| Compound | Symmetry | System | Theory | Remark | Result |
|---|---|---|---|---|---|
| HfZrO4 | Pc | Ta on Hf's site, polar orthorhombic phase, Hf and Zr in alternate (001) planes, charge -1, spin 1, about C1 symmetry, nucleus: O with 2 Zr at 2.12 to 2.25 Å, 1 Hf at 2.16 Å and 1 Ta at 2.17 Å, 2.17 Å from the atom with the most spin | PBEsol on HSE06 geometries | - | isotropic ¹⁷O hyperfine coupling a 0.61 MHz; axial ¹⁷O hyperfine coupling b (A∥ = a + 2b) 2.04 MHz; quadrupole coupling eQVzz/h of ¹⁷O -1.77 MHz; net spin on the atom (in its Voronoi cell) 0.076 electrons |
| Al1 N2 Ti1 | I41/amd | C_i defect, C on the N site with the host atom pushed off it, p(CH4) = p(H2) = 1 bar, assuming no compound formation | r²SCAN+rVV10 on rescaled r²SCAN geometries | not checked against measurements | log10 of the solubility in C atoms per host atom (100 °C) -70.9; log10 of the solubility in C atoms per host atom (400 °C) -37.0; log10 of the solubility in C atoms per host atom (800 °C) -21.1 |
| clean Re(0001) single-crystal surface | - | ordered monolayer of the amine C4H11N (R-NH2 → RNH2*, R = butyl), grafting density 5.08 molecules/nm², 1 per simulation cell | r²SCAN+rVV10 on rev-vdW-DF2 geometries | not checked against measurements | reaction energy per molecule (from the uncoated surface and the gas, negative if favourable) -1.27 eV; work function of the uncoated surface 5.16 eV |
| amorphous InZnO_x (In/Zn = 1/3) | - | O atom (of those within 4 Å) whose 1s level changes most at an O vacancy (charge +2) | r²SCAN with half a core hole | such values missed their lab check; a learned potential made the glass; some sites include a lasting rearrangement of the glass | shift of the onset of the O K-edge absorption (relative to the same atom without the defect, mean over the 8 sites where it's bonded to 2 In and 2 Zn) -0.18 eV; shift of the onset of the O K-edge absorption (relative to the same atom without the defect, mean over the 14 sites where it's bonded to 1 In and 3 Zn) 0.06 eV; shift of the onset of the O K-edge absorption (relative to the same atom without the defect, mean over the 8 sites where it's bonded to 4 Zn) -0.31 eV; shift of the centroid of the O K-edge absorption (relative to the same atom without the defect, mean over 34 sites) -0.12 eV; shift of the centroid of the O K-edge absorption (relative to the same atom without the defect, lowest of 34 sites) -1.16 eV; shift of the centroid of the O K-edge absorption (relative to the same atom without the defect, highest of 34 sites) 0.52 eV |
| TaSi2 | P6222 | Pd migration by the vacancy mechanism, on Si's site, paired with a vacancy of Si, rich limits set by the pure elements or spontaneous vacancies, ignoring other compounds | RPBE on r²SCAN geometries | the same calculation in r2SCAN missed its lab check; diffusion in real samples may be far faster | activation energy of diffusion with equilibrium vacancies (Ta-rich) 1.88 eV; activation energy of diffusion with equilibrium vacancies (Si-rich) 2.55 eV |
| 4H-silicon carbide | P63mc | Au_i defect, 4H polytype, charge 0, spin 1/2, about C1 symmetry, nucleus: Au with 3 C at 1.98 to 2.41 Å and 4 Si at 2.15 to 2.58 Å, part of the defect, 2.15 Å from the atom with the most spin | DD-PBE0 on HSE06 geometries | this charge is never the stable one | net spin on the atom (in its Voronoi cell) 0.006 electrons |
| bare Ru(0001) | - | band of the rock of CH3 bonded to C (mixed with the twist of CH2 bonded to C and Zn; the highest in wavenumber of 4 such; one mode per cell) at the reacting site before the step ZnEt* → Zn* + Et* (earlier: ZnEt2 dissociates at its bond to Et), 1.0 nm² cell | r²SCAN+rVV10 | not checked against measurements | infrared intensity (per cell, field normal to the surface) 0.0 km/mol |
| H-passivated Si(100)-2×1 surface made up of H–Si–Si–H dimers | - | gain peak (mostly the Si-H stretch of SiH bonded to three Si; the lower in wavenumber of 2 such) in the infrared difference spectrum (after less before, reacting groups only, field normal to the surface, 20 cm-1 line width) of the step Si-H* + CoCp2 → Si-C5H5* + CoH(C5H5), 1.2 nm² supercell | r²SCAN+rVV10 | not checked against measurements; the product may have lower forms | infrared intensity gained (per cell, as that of one line of the same height) 12 km/mol |
| diamond (Fd-3m) with As on 1.56% of the C sites (2.8×10²¹ cm⁻³) | - | periodic array of neutral dopants, at the undoped r2SCAN lattice, no spin-orbit coupling | TASK on r²SCAN geometries | the same calculation in HSE06 missed its lab check | calculated change in the band gap (undoped host with as many electrons in jellium) -0.019 eV; optical effective mass (undoped host with as many electrons in jellium) 0.403 m_e; unscreened plasma energy (undoped host with as many electrons in jellium) 3.08 eV |
| Al3 N4 Y1 | Cm | Pd_Al defect, ordered-alloy cell, site 2a, N coordination number 4, mean interatomic distance to these N atoms 1.95 Å | DD-RSH-CAM | less sure for a partly filled d or f shell | transition level above valence band (+3/+2) 1.15 eV; transition level below conduction band (+3/+2) 3.11 eV; transition level above valence band (+2/0) 1.34 eV; transition level below conduction band (+2/0) 2.92 eV; transition level above valence band (0/-1) 1.93 eV; transition level below conduction band (0/-1) 2.33 eV |
| wurtzite GaN | P63mc | interstitial Ir, charge +3, atom: N with 4 Ga at 2.00 to 2.07 Å and 1 Ir at 2.22 Å, 2.2 Å from the defect | PBEsol ΔSCF on r²SCAN geometries | such values missed their lab check | core-level N 1s binding-energy shift (relative to the perfect crystal) 1.74 eV |
| Ag at the Σ3 (112)[1-10] symmetric tilt grain boundary of bcc W | - | solute swapped for a W atom 1.4 Å from the plane of the boundary, one per 0.74 nm² of boundary area | r2SCAN | this method missed its lab check | segregation energy from a substitutional site in bulk W (negative if bound) -0.55 eV |
| two-Si-coordinated N dangling bond with extra F near the interface of Si3N4 and the polar faces of GaN | - | N-face (000-1) GaN/a-Si3N4 interface 2, 1.8 Å into the Si3N4 | r2SCAN | one site in one model; one charge is only metastable; the glass itself may hold the carrier; a lower structure may be missing; the passivant doesn't stay bonded at the defect; the defect moves or rebonds away from this site; a nearby site is lower; a lower state of another sort isn't counted; the same calculation in HSE06 missed its lab check | transition level above valence band of GaN (0/-1) -0.29 eV |
| amorphous InZnO_x (In/Zn = 1/1) | - | Zn atom (bonded to 4 O and 1 H; to 5 O without the defect; 2.21 Å from the defect) at an O vacancy holding two H (charge 0; as two H on metals; the missing O was bonded to 2 In and 2 Zn; nearest metals Zn at 2.0 Å, In at 2.1 Å, Zn at 2.5 Å, In at 2.7 Å and In at 3.4 Å) | r2SCAN | not checked against measurements; a learned potential made the glass; the structure isn't a minimum in HSE06; with the core hole its sign may differ | initial-state Zn 1s binding-energy shift (relative to its element's mean in the defect-free film) 0.33 eV; initial-state Zn 1s binding-energy shift (relative to the same atom without the defect) 0.18 eV |
| non-crystalline In–Ga–Zn oxide with [In]:[Ga]:[Zn] = 2:3:1 | - | Ga atom (bonded to 4 O; 4.00 Å from the defect) at an O vacancy holding one H (charge +1; as H on metal; the missing O was bonded to 2 In and 2 Ga; nearest metals Ga at 1.9 Å, Ga at 2.2 Å, In at 2.4 Å, In at 2.4 Å and Zn at 3.5 Å) | r2SCAN | such values missed their lab check; a learned potential made the glass | quadrupole coupling C_Q of ⁷¹Ga 16.9 MHz; field-gradient asymmetry η 0.71 |
| wurtzite AlN | P63mc | B on Al's site next to Be on Al's site, charge 0, spin 1/2, about C1 symmetry, nucleus: Al with 4 N at 1.88 to 1.93 Å, 4.3 Å from the atom with the most spin | DD-PBE0 on HSE06 geometries | the isotropic part lacks core polarization | isotropic ²⁷Al hyperfine coupling a 12.1 MHz; axial ²⁷Al hyperfine coupling b (A∥ = a + 2b) 2.74 MHz |
| a Ge vacancy near the interface of GeO2 on Ge(001) | - | 7.9 Å into the Ge from interface 1, at a site bonded to 4 Ge | r2SCAN | one site in one model; not converged with the cell's size; the same calculation in HSE06 missed its lab check | transition level above valence band of Ge (-1/-2) 0.01 eV |
| α-AlF3(01-12) with an added AlF3 monomer | - | ligand transfer F* + Zn(CH3)2 → CH3* + ZnF(CH3), which hands CH3 to the added Al atom (originally bonded to 5 F), surface unit cell of 1.92 nm² | transition-state theory on RPBE//r²SCAN+rVV10 | r2SCAN+rVV10 missed its lab check on barriers | log10 of the rate of crossing the barrier in s⁻¹ (from the gas at 1 Torr, per free site, 150 °C) -10.0; log10 of the rate of crossing the barrier in s⁻¹ (from the gas at 1 Torr, per free site, 250 °C) -7.8; log10 of the rate of crossing the barrier in s⁻¹ (from the gas at 1 Torr, per free site, 350 °C) -6.2 |
| MgO | Fm-3m | N on O's site next to a vacancy of O, charge 0, spin 1/2, about C2v symmetry | PBEsol on HSE06 geometries | - | net spin on all the Mg atoms 0.72 electrons; net spin on all the N atoms 0.06 electrons; net spin on all the O atoms 0.22 electrons |
| F on O's site in amorphous Ga-Zn oxide (Ga:Zn = 1:1) | - | at an O site originally bonded to Ga at 1.85 Å, Ga at 1.89 Å, Zn at 2.12 Å, Zn at 2.25 Å | r2SCAN | a learned potential made the glass; not checked against measurements; one site in one model | transition level below conduction band (+1/-1) -0.47 eV |
| gaseous Ge(SiH3)3 | - | name: tris(silyl)germanium | binary-encounter-Bethe (BEB) theory on G0W0 levels//ωB97X-D3(BJ) | not checked against measurements | total electron-impact ionization cross section at 50 eV 18.6 Å²; total electron-impact ionization cross section at 70 eV 18.3 Å²; total electron-impact ionization cross section at 100 eV 16.7 Å²; total electron-impact ionization cross section at 200 eV 12.0 Å²; total electron-impact ionization cross section at 500 eV 6.52 Å²; total electron-impact ionization cross section at 1000 eV 3.83 Å² |
| zinc-blende ZnSe | F-43m | Al_Zn–H_i complex, charge 0, atom: Se with 1 Al at 2.44 Å and 3 Zn at 2.46 to 2.48 Å, 2.4 Å from the defect | PBEsol ΔSCF on r²SCAN geometries | such values missed their lab check, which had only other elements | core-level Se 3d binding-energy shift (relative to the perfect crystal) 0.06 eV |
| SnF4(001) facet | - | reaction Sn(HCOO)2* + F* + HCOOH(g) → Sn(HCOO)3* + HF(g) at a top Sn atom (originally bonded to 6 F), surface unit cell of 1.65 nm² | RPBE//r²SCAN+rVV10 | not checked against measurements | reaction energy of the ligand's uptake 0.57 eV |
| polar Pca2₁ phase of HfO2 with 3.12 cat.% Sr and 3.12 cat.% W | - | mechanically free, single Hf30SrWO64 SQS, monodomain, long axis as 1, polarization as 3, sign of P taken from the fluorite reference | PBEsol | not checked against measurements | piezoelectric constant d33 -2.1 pm/V; piezoelectric constant d31 -4.4 pm/V; piezoelectric constant d32 -1.6 pm/V; piezoelectric constant d15 -3.1 pm/V; piezoelectric constant d24 8.2 pm/V; piezoelectric constant d33,f of a clamped film (along c) -3.90 pm/V |